Calculated properties

## SiHCl₃* decomposition to SiHCl₂* + Cl* over Ni/Si-terminated NiSi(111) with 2.6 atoms/nm² of predeposited silicon, surface cell area 1.16 nm²
RPBE//rev-vdW-DF2 results
remark: the reactant is unbound in this method, so this means little
transition-state energy relative to the adsorbed reactant: 1.42 eV

## the reaction Sc(MeCp)2* → Sc(MeCp)* + (MeCp)* on Al/Sc-terminated Al3Sc(111)
optB88-vdW//rev-vdW-DF2 results
remark: the same calculation in rev-vdW-DF2 missed its lab check; DFT didn't follow the whole path
transition-state energy relative to the adsorbed reactant: 0.54 eV

## dissociation of adsorbed N2H4 into adsorbed NH2NH and H on NH-precovered Mo(110) (7.1 NH per nm²), supercell area of 1.12 nm²
optB88-vdW//rev-vdW-DF2 results
remark: the same calculation in rev-vdW-DF2 missed its lab check on clean surfaces' barriers; the layer has a lower arrangement that the search missed; the layer rearranges into a higher form than its reference, and a lower one may exist; the search may have missed a lower arrangement of the layer
transition-state energy relative to the adsorbed reactant: 0.67 eV
change in transition-state energy from the clean surface, with both energies relative to the gas: 0.71 eV

## SiBrCl₂* → SiCl₂* + Br* on the Si-terminated Mo₃Si(110) surface
r2SCAN+rVV10//rev-vdW-DF2 results
remark: the same calculation in rev-vdW-DF2 missed its lab check
transition-state energy relative to the adsorbed reactant: 0.24 eV

## reaction Al(EtCp)I* → AlI* + (EtCp)* on Al/Ir-terminated IrAl(110)
optB88-vdW//rev-vdW-DF2 results
remark: the same calculation in rev-vdW-DF2 missed its lab check
transition-state energy relative to the adsorbed reactant: 0.19 eV

## surface reaction Al(CH₃)₂Cl_ads → Al(CH₃)Cl_ads + CH₃_ads at the Al-terminated (001) surface of θ-CuAl₂
r2SCAN+rVV10//rev-vdW-DF2 results
remark: the same calculation in rev-vdW-DF2 missed its lab check
transition-state energy relative to the adsorbed reactant: 0.31 eV
apparent activation energy relative to the gas-phase reactant: -1.14 eV

## reaction Ru(Me-amd)2(CO)* → Ru(Me-amd)2* + CO* on Ru(0001), Me-amd: N,N'-dimethylacetamidinate
optB88-vdW//rev-vdW-DF2 results
remark: the same calculation in rev-vdW-DF2 missed its lab check; an earlier saddle may be higher
transition-state energy relative to the adsorbed reactant: 0.27 eV

## the reaction SiH2F2* → SiHF2* + H* on Ir(211)
optB88-vdW//rev-vdW-DF2 results
remark: the same calculation in rev-vdW-DF2 missed its lab check; it probably has a faster way to split; the saddle is mainly another motion than the bond's breaking
transition-state energy relative to the adsorbed reactant: 0.07 eV
apparent activation energy relative to the gas-phase reactant: -0.31 eV

## reaction Mo(N(CH3)2)N* → Mo(N(CH3)2)* + N* on Mo/N-terminated β-Mo2N(001)
rev-vdW-DF2 results
remark: this method missed its lab check
transition-state energy relative to the adsorbed reactant: 1.20 eV

## the reaction CH3CC* → CH2CC* + H* on Al/Ni-terminated NiAl(110)
rev-vdW-DF2 results
remark: this method missed its lab check
transition-state energy relative to the adsorbed reactant: 1.32 eV

## the reaction CH3OH* → CH2OH* + H* on Si-terminated C49-TiSi2(021) (axes a < c < b)
RPBE//rev-vdW-DF2 results
transition-state energy relative to the adsorbed reactant: 1.64 eV
apparent activation energy relative to the gas-phase reactant: 1.58 eV

## dissociation of adsorbed Rh(cyclo[CCHCHCHCH]) into Rh* and cyclo[CCHCHCHCH]* on Rh(211)
optB88-vdW//rev-vdW-DF2 results
remark: the same calculation in rev-vdW-DF2 missed its lab check
transition-state energy relative to the adsorbed reactant: 0.92 eV

## elementary step cyclo[C(CH₂CH₃)(SiCl₃)CHCHCHCH]* → C5H4Et* + SiCl₃* on the silicon-terminated NiSi₂(111) surface
rev-vdW-DF2 results
remark: this method missed its lab check
transition-state energy relative to the adsorbed reactant: 1.47 eV
apparent activation energy relative to the gas-phase reactant: 0.53 eV

## hydrogen transfer from adsorbed SiH₃N(C(CH₃)(NCH₃))(CH₃) to the Si-terminated (111) face of CoSi₂ (forming SiH₂N(C(CH₃)(NCH₃))(CH₃)* + H*)
rev-vdW-DF2 results
remark: this method missed its lab check; the saddle is mainly another motion than the bond's breaking
transition-state energy relative to the adsorbed reactant: 0.43 eV
apparent activation energy relative to the gas-phase reactant: -0.67 eV

## reaction Pt(cod)* → Pt* + cod* on Si-terminated PtSi(011) (axes b < a < c), cod: 1,5-cyclooctadiene
r2SCAN+rVV10//rev-vdW-DF2 results
remark: the same calculation in rev-vdW-DF2 missed its lab check; the saddle has no imaginary mode on a rigid slab
transition-state energy relative to the adsorbed reactant: 1.72 eV

## reaction Ta((CH3)3CNH)(NH3)* → Ta((CH3)3CNH2)(NH2)* on N-terminated ε-TaN(10-11)
r2SCAN+rVV10//rev-vdW-DF2 results
remark: the same calculation in rev-vdW-DF2 missed its lab check
transition-state energy relative to the adsorbed reactant: 1.10 eV

## elementary step SiHOH* → SiOH* + H* on the Ru/Si-terminated (110) surface of RuSi in the CsCl structure type
optB88-vdW//rev-vdW-DF2 results
remark: the same calculation in rev-vdW-DF2 missed its lab check
transition-state energy relative to the adsorbed reactant: 0.59 eV

## *SiCl₂F → *SiCl₂ + *F on t-MoSi₂(112) (tetragonal phase, Si-terminated)
rev-vdW-DF2 results
remark: this method missed its lab check; the saddle has no imaginary mode on a rigid slab
transition-state energy relative to the adsorbed reactant: 0.42 eV

## elementary step CH₃NH₂* → CH₃* + NH₂* on Ni-terminated δ-phase Ni₂Si(100) (b < a < c setting)
optB88-vdW//rev-vdW-DF2 results
remark: the same calculation in rev-vdW-DF2 missed its lab check
transition-state energy relative to the adsorbed reactant: 1.96 eV
apparent activation energy relative to the gas-phase reactant: 0.51 eV

## elementary step H₂_ads → 2 H_ads at the Al-terminated Al₃Ti(110) surface
r2SCAN+rVV10//rev-vdW-DF2 results
remark: the same calculation in rev-vdW-DF2 missed its lab check; DFT didn't follow the whole path
transition-state energy relative to the adsorbed reactant: 0.46 eV
apparent activation energy relative to the gas-phase reactant: 0.41 eV

## transformation of the adsorbed CCHCHCHCH ring into CHCHCHCCH* at the Si-terminated IrSi(011) surface (axes chosen so that b < a < c)
rev-vdW-DF2 results
remark: this method missed its lab check; the barrier may be too low, as DFT didn't follow the whole path
transition-state energy relative to the adsorbed reactant: 1.06 eV

## decomposition of adsorbed Al(N(CH₃)₂)3I to adsorbed Al(N(CH₃)₂)2I and adsorbed N(CH₃)₂ on Al₃Ta(110) with Al termination
optB88-vdW//rev-vdW-DF2 results
remark: the same calculation in rev-vdW-DF2 missed its lab check; the barrier may be too low, as DFT didn't follow the whole path
transition-state energy relative to the adsorbed reactant: 0.29 eV

## reaction AlH2(Cp)* → AlH2* + (Cp)* on Al-terminated RuAl(100)
rev-vdW-DF2 results
remark: this method missed its lab check
transition-state energy relative to the adsorbed reactant: 0.70 eV
apparent activation energy relative to the gas-phase reactant: -1.79 eV

## TiI₄* -> TiI₃* + I* on γ-TiAl(110) with Al termination
RPBE//rev-vdW-DF2 results
remark: may include the slab's own magnetism; an adsorbed state has a lower form, perhaps behind a barrier; DFT didn't follow the whole path
transition-state energy relative to the adsorbed reactant: 0.22 eV